First-principles data

When PtF3 (R-3, #148) is calculated with r2SCAN, the mean Bader charge (Pt) is 1.70 e and the mean Bader charge (F) is -0.57 e.
When Zr3Ir2CuZnGa2 (Amm2, #38) is calculated with r2SCAN, the calculated band gap is 0.0 eV.
When YPd6Sb4 (P-6m2, #187) is calculated with r2SCAN, the states at Fermi level with spin-orbit coupling is 0.36 per eV per atom.
When NaTl (P6_3/mmc, #194) is calculated with r2SCAN, the field gradient Vzz (Na) is -0.12 ×10²¹ V/m², the field gradient's asymmetry (Na) is 0.00, the quadrupole coupling size (Na) is 0.290 MHz and the highest NQR line (Na) is 0.145 MHz.
We ran r2SCAN on CeIrAl (Pnma, #62) (remark: metallic, and in good metals electrons carry most of the heat) and found that its bulk over shear modulus is 3.02, its longitudinal sound speed is 4.10 km/s, its transverse sound speed is 1.96 km/s, its mean sound speed is 2.21 km/s, its Debye temperature is 244 K and its minimum lattice thermal conductivity is 0.61 W/(m K).
We ran r²SCAN+rVV10 on K3Pu3TeS8 (R-3m, #166) and found that its volume is 28 Å³/atom.
We ran r2SCAN on VGa12Al6 (R-3, #148) and found that its states at the Fermi level per eV per atom of its element (V 3d) is 0.78, its states at the Fermi level per eV per atom of its element (Ga 4s) is 0.062, its states at the Fermi level per eV per atom of its element (Ga 4p) is 0.18 and its states at the Fermi level per eV per atom of its element (Al 3p) is 0.16.
When TaWAl2 (Pm, #6) is calculated with r2SCAN, the resistivity times mean free path along worst axis is 16.4 ×10⁻¹⁶ Ω m².